BiInTeSe [R3m] by SevenNet-0 (machine-learned potential) (remark: doubtful: it relaxed to a cell whose proportions differ from the given one's by over 8%; without LO-TO splitting) → highest zone-center phonon frequency 123 cm⁻¹
Co2Pt2Ni3 [C2/m] by EAM (force field) (remark: without LO-TO splitting) → highest zone-center phonon frequency 263 cm⁻¹
weberite-type La3NbO7 [Pnma], (100) biaxial strain, ε = +2.4% by GGA-PBEsol (remark: without LO-TO splitting) → highest zone-center phonon frequency 829 cm⁻¹
CoIr5Si3 [I-4m2] by r²SCAN (remark: doubtful: the run may have ended in a false, metastable or unconverged electronic or spin state; without LO-TO splitting) → highest zone-center phonon frequency 399 cm⁻¹
NpP [P63/mmc] by PET-OMat-S (machine-learned potential) (remark: doubtful: it relaxed to a cell whose proportions differ from the given one's by over 8%; without LO-TO splitting) → highest zone-center phonon frequency 247 cm⁻¹
Ni4AgSe8 [F-43m] by PET-OMat-S (machine-learned potential) (remark: without LO-TO splitting) → highest zone-center phonon frequency 260 cm⁻¹
VCu3 [Pmmn] by MACE-MPA-0 (machine-learned potential) (remark: without LO-TO splitting) → highest zone-center phonon frequency 230 cm⁻¹
C12O12Ru4S4 [I-43m], external pressure of 3 GPa by rVV10 (remark: without LO-TO splitting) → highest zone-center phonon frequency 2077 cm⁻¹
Ba3Sc4O9 [R-3] by MACE-MPA-0 (machine-learned potential) (remark: without LO-TO splitting) → highest zone-center phonon frequency 686 cm⁻¹
HfTiV2Si4 [Pmmm] by MACE-MPA-0 (machine-learned potential) (remark: without LO-TO splitting) → highest zone-center phonon frequency 372 cm⁻¹
SrAuSeF [P4/nmm] by DFT-LDA (remark: without LO-TO splitting) → highest zone-center phonon frequency 289 cm⁻¹
ZnY2GeN4 [I-42m] by DFT-LDA (remark: without LO-TO splitting) → highest zone-center phonon frequency 673 cm⁻¹
Sc3Ti2N4 [R-3m] by PET-OMAD-S (machine-learned potential) (remark: without LO-TO splitting) → highest zone-center phonon frequency 614 cm⁻¹
La2HfScGa4 [P4/mmm] by PET-OMAD-S (machine-learned potential) (remark: without LO-TO splitting) → highest zone-center phonon frequency 223 cm⁻¹
AuBGeS4 [I-4] by GGA-PBEsol (remark: without LO-TO splitting) → highest zone-center phonon frequency 651 cm⁻¹
SrLaZn2Si2 [P-3m1] by BLYP (remark: without LO-TO splitting) → highest zone-center phonon frequency 300 cm⁻¹